At the r2SCAN+SOC level, orthorhombic Bi2Se3 [Pnma] (remark: The undoped crystal's own electrons and holes change the coefficient by 10 μV/K or more up to 10¹⁸ per cm³ at 600 K and up to 10¹⁹ at 900 K, and the second set's often at heavier doping and lower temperature too. Those values, of which some even have their sign reversed, hang on the gap, and on giving electrons and holes the same relaxation time. r2SCAN usually makes a gap too narrow. HSE06 gives these bands a gap of 0.99 eV) shows a undoped Seebeck coefficient (600 K) of -264 μV/K and a undoped Seebeck coefficient (900 K) of -181 μV/K. At the r2SCAN level, Mg2SeS [P3m1] shows a highest phonon frequency of 396 cm-1, a highest longitudinal phonon frequency at gamma of 396 cm-1, a mean phonon frequency of 218 cm-1, a Debye temperature of the mean phonon frequency of 419 K, a widest phonon gap of 24 cm-1 and a zero point energy of 40.6 meV/atom.